First-principles data

Crystal  Symmetry  Case  Method  Remark  Result
Ni3Ge2  R-3m  (0001) surface, 12.2 Å film  r2SCAN+rVV10  -  work function 4.80 eV
ZrMgK2Se2S2  #10  -  PET-MAD-S 1.6 (machine-learned potential)  -  transverse speed of sound in a polycrystal 2.877 km/s; elastic Debye temperature 326.6 K
WC-type RuB  -  -  PBEsol+DMFT  -  largest lasting moment of a d shell in the paramagnet 0.052 μB; largest instantaneous moment of a d shell 1.506 μB; mass enhancement of the quasiparticles 1.127
CuZrSi  #62  -  r2SCAN  -  density of states within about 0.4 eV of the Fermi level 0.409 states/eV per atom
Sr5Ba3S8  #38  -  MACE-MPA-0 (machine-learned potential)  -  shear modulus (Hill average) 23.38 GPa; Young's modulus (Hill average) 59.45 GPa; highest zone-centre vibration of the computed cell 260.1 cm⁻¹; energy of mixing from BaS and SrS in the P63/mmc structure 25.81 meV/atom; Poisson's ratio (Hill average) 0.272; longitudinal speed of sound in a polycrystal 4.418 km/s
MgLa3AlS7  P63  P substituting for S (site 3 of 3), 1 in 14  GAM  doubtful: it includes the strain energy of another functional's geometry  substitution energy 3.01 eV
Hf2Ga2Al  P4/mbm  Ti substituting for Hf, 1 in 16  PBEsol  -  density of states within about 0.4 eV of the Fermi level 0.463 states/eV per atom
Rb2AsOF5  I4mm  (100) surface, 11.8 Å film  r2SCAN  -  ionization potential 6.49 eV